Simulation summary

r2SCAN predicts that CoPdZn$_{6}$ [P4/mmm] has a formation enthalpy of -0.2 eV/atom. r2SCAN+U predicts that RbEuMnO$_{3}$ [Cmcm] has an abs(C$_{Q}$) for Mn of 65.5 MHz and a highest Mn NQR frequency of 18.4 MHz. r2SCAN gives Sc$_{4}$SnN$_{3}$ [P6$_{3}$/mmc] an average QTAIM charge of Sc of 1.73 e, an average QTAIM charge of Sn of -1.10 e and an average QTAIM charge of N of -1.94 e. r2SCAN gives Y$_{3}$Ag$_{2}$Au [P-3m1] a bulk resistivity times mean free path along the axis where the product is largest of 14.3 ×10⁻¹⁶ Ω m². r2SCAN+U gives ZnMn$_{2}$O$_{4}$ [Fddd] an occupation n_3d per Zn atom of 9.9, a band center ε_3d − E$_{VBM}$ of occupied Zn states of -5.29 eV, an occupation n_3d per Mn atom of 4.9, a band center ε_3d − E$_{VBM}$ of occupied Mn states of -3.71 eV, an occupation n_2p per O atom of 5.2 and a band center ε_2p − E$_{VBM}$ of occupied O states of -3.79 eV. r2SCAN predicts that RhPdAgIn [F-43m] has a shortest Pd–Ag distance of 2.76 Å, a shortest Rh–Ag distance of 2.76 Å and a shortest Rh–In distance of 2.76 Å. r2SCAN+U gives KCuHfF$_{7}$ [Cmcm] an average QTAIM charge of K of 0.92 e, an average QTAIM charge of Cu of 1.47 e, an average QTAIM charge of Hf of 2.92 e and an average QTAIM charge of F of -0.76 e. HSE06 predicts that Cs2Pb(OH)6 [R-3] has a theoretical minimum vertical gap between the valence and conduction bands of 3.93 eV, a bandgap calculated with spin–orbit coupling (SOC) of 3.86 eV and a theoretical minimum direct band gap with spin-orbit coupling of 3.92 eV.